Simulation summary

As measured, unstrained ZrO2 (tetragonal, P42/nmc) has a band gap of 5.8 eV. Within DFT-HSE06, ZrO2 (space group P42/nmc) (+1% [100] uniaxial strain) is found to have a calculated energy band gap of 5.66 eV.